According to r²SCAN, Fe2In2O5(OH)2 (space group P-3m1) has a magnetic moment of 0.00 μB per atom. At the GGA-PBE level, BaLa2NiO5 (space group P4/mbm, no. 127) shows a magnetic moment of 0.00 μB per atom.